{"formula": "ZnSb₂", "sg": "P2₁/c", "case": "conduction-band electrons", "xc": "HSE06+SOC", "thermoelectric power (TEP) at 600 K with doping of 1e+18 per cubic centimetre [uV/K]": -554, "thermoelectric power (TEP) at 600 K with doping of 1e+19 per cubic centimetre [uV/K]": -363, "thermoelectric power (TEP) at 600 K with doping of 1e+20 per cubic centimetre [uV/K]": -196, "thermoelectric power (TEP) at 600 K with doping of 1e+21 per cubic centimetre [uV/K]": -54}
{"formula": "potassium nitrate-IV", "case": "conduction-band electrons", "xc": "HSE06+SOC", "remark": "The electrons are so heavy that they may hop rather than move in bands, which the calculation assumes", "thermoelectric power (TEP) at 600 K with doping of 1e+18 per cubic centimetre [uV/K]": -800, "thermoelectric power (TEP) at 600 K with doping of 1e+19 per cubic centimetre [uV/K]": -601, "thermoelectric power (TEP) at 600 K with doping of 1e+20 per cubic centimetre [uV/K]": -403, "thermoelectric power (TEP) at 600 K with doping of 1e+21 per cubic centimetre [uV/K]": -203}
{"formula": "cuprous oxide", "sg": "Cmcm", "case": "free holes", "xc": "HSE06+SOC", "thermoelectric power (TEP) at 600 K with doping of 1e+18 per cubic centimetre [uV/K]": 774, "thermoelectric power (TEP) at 600 K with doping of 1e+19 per cubic centimetre [uV/K]": 576, "thermoelectric power (TEP) at 600 K with doping of 1e+20 per cubic centimetre [uV/K]": 380, "thermoelectric power (TEP) at 600 K with doping of 1e+21 per cubic centimetre [uV/K]": 193}
{"formula": "SnAuMgLi", "sg": "F-43m", "case": "conduction-band electrons", "xc": "r²SCAN+SOC", "remark": "The undoped crystal's own electrons and holes change the coefficient by 10 μV/K or more up to 10²¹ per cm³ at 300 K, up to 10²¹ at 600 K and up to 10²¹ at 900 K, and the second set's often at heavier doping and lower temperature too. Those values hang on the overlap, and on giving electrons and holes the same relaxation time. r2SCAN can close a real gap. HSE06 gives these bands no gap", "thermoelectric power (TEP) at 600 K with doping of 1e+18 per cubic centimetre [uV/K]": -1, "thermoelectric power (TEP) at 600 K with doping of 1e+19 per cubic centimetre [uV/K]": -1, "thermoelectric power (TEP) at 600 K with doping of 1e+20 per cubic centimetre [uV/K]": -1, "thermoelectric power (TEP) at 600 K with doping of 1e+21 per cubic centimetre [uV/K]": -6}
{"formula": "SiOF₂", "sg": "Pnna", "case": "conduction-band electrons", "xc": "HSE06+SOC", "thermoelectric power (TEP) at 600 K with doping of 1e+18 per cubic centimetre [uV/K]": -519, "thermoelectric power (TEP) at 600 K with doping of 1e+19 per cubic centimetre [uV/K]": -323, "thermoelectric power (TEP) at 600 K with doping of 1e+20 per cubic centimetre [uV/K]": -146}
{"formula": "In₅AgTe₈", "sg": "P-42m", "case": "conduction-band electrons", "xc": "r²SCAN+SOC", "remark": "The undoped crystal's own electrons and holes change the coefficient by 10 μV/K or more up to 10¹⁸ per cm³ at 900 K, and the second set's often at heavier doping and lower temperature too. Those values hang on the gap, and on giving electrons and holes the same relaxation time. r2SCAN usually makes a gap too narrow. HSE06 gives these bands a gap of 0.90 eV", "thermoelectric power (TEP) at 600 K with doping of 1e+18 per cubic centimetre [uV/K]": -396, "thermoelectric power (TEP) at 600 K with doping of 1e+19 per cubic centimetre [uV/K]": -232, "thermoelectric power (TEP) at 600 K with doping of 1e+20 per cubic centimetre [uV/K]": -131, "thermoelectric power (TEP) at 600 K with doping of 1e+21 per cubic centimetre [uV/K]": -68}
{"formula": "Sc₂Ba₃F₁₂", "sg": "P4/mbm", "case": "free holes", "xc": "HSE06+SOC", "remark": "The holes are so heavy that they may hop rather than move in bands, which the calculation assumes", "thermoelectric power (TEP) at 600 K with doping of 1e+18 per cubic centimetre [uV/K]": 798, "thermoelectric power (TEP) at 600 K with doping of 1e+19 per cubic centimetre [uV/K]": 599, "thermoelectric power (TEP) at 600 K with doping of 1e+20 per cubic centimetre [uV/K]": 402, "thermoelectric power (TEP) at 600 K with doping of 1e+21 per cubic centimetre [uV/K]": 211}
{"formula": "ZrF4", "sg": "P21/c", "case": "holes", "xc": "HSE06+SOC", "remark": "The holes are so heavy that they may hop rather than move in bands, which the calculation assumes", "thermoelectric power (TEP) at 600 K with doping of 1e+18 per cubic centimetre [uV/K]": 887, "thermoelectric power (TEP) at 600 K with doping of 1e+19 per cubic centimetre [uV/K]": 689, "thermoelectric power (TEP) at 600 K with doping of 1e+20 per cubic centimetre [uV/K]": 490, "thermoelectric power (TEP) at 600 K with doping of 1e+21 per cubic centimetre [uV/K]": 292}
{"formula": "oxide argyrodite Li₆O₅PBr", "case": "conduction-band electrons", "xc": "r²SCAN+SOC", "thermoelectric power (TEP) at 600 K with doping of 1e+18 per cubic centimetre [uV/K]": -506, "thermoelectric power (TEP) at 600 K with doping of 1e+19 per cubic centimetre [uV/K]": -310, "thermoelectric power (TEP) at 600 K with doping of 1e+20 per cubic centimetre [uV/K]": -134}
{"formula": "Bi₄Au₃La₃", "sg": "I-43d", "case": "conduction-band electrons", "xc": "r²SCAN+SOC", "remark": "The undoped crystal's own electrons and holes change the coefficient by 10 μV/K or more up to 10¹⁹ per cm³ at 600 K and up to 10²⁰ at 900 K, and the second set's often at heavier doping and lower temperature too. Those values hang on the gap, and on giving electrons and holes the same relaxation time. r2SCAN usually makes a gap too narrow. HSE06 gives these bands a gap of 0.49 eV", "thermoelectric power (TEP) at 600 K with doping of 1e+18 per cubic centimetre [uV/K]": -288, "thermoelectric power (TEP) at 600 K with doping of 1e+19 per cubic centimetre [uV/K]": -338, "thermoelectric power (TEP) at 600 K with doping of 1e+20 per cubic centimetre [uV/K]": -205, "thermoelectric power (TEP) at 600 K with doping of 1e+21 per cubic centimetre [uV/K]": -72}
{"formula": "GeP₂Se₆", "sg": "R3", "case": "free holes", "xc": "r²SCAN+SOC", "remark": "The undoped crystal's own electrons and holes change the coefficient by 10 μV/K or more up to 10¹⁸ per cm³ at 600 K and up to 10²⁰ at 900 K, and the second set's often at heavier doping and lower temperature too. Those values, of which some even have their sign reversed, hang on the gap, and on giving electrons and holes the same relaxation time. r2SCAN usually makes a gap too narrow. HSE06 gives these bands a gap of 1.01 eV", "thermoelectric power (TEP) at 600 K with doping of 1e+18 per cubic centimetre [uV/K]": 257, "thermoelectric power (TEP) at 600 K with doping of 1e+19 per cubic centimetre [uV/K]": 564, "thermoelectric power (TEP) at 600 K with doping of 1e+20 per cubic centimetre [uV/K]": 377, "thermoelectric power (TEP) at 600 K with doping of 1e+21 per cubic centimetre [uV/K]": 191}
{"formula": "ScHCl", "sg": "R-3m", "case": "free holes", "xc": "HSE06+SOC", "thermoelectric power (TEP) at 600 K with doping of 1e+18 per cubic centimetre [uV/K]": -33, "thermoelectric power (TEP) at 600 K with doping of 1e+19 per cubic centimetre [uV/K]": -33, "thermoelectric power (TEP) at 600 K with doping of 1e+20 per cubic centimetre [uV/K]": -28, "thermoelectric power (TEP) at 600 K with doping of 1e+21 per cubic centimetre [uV/K]": 20}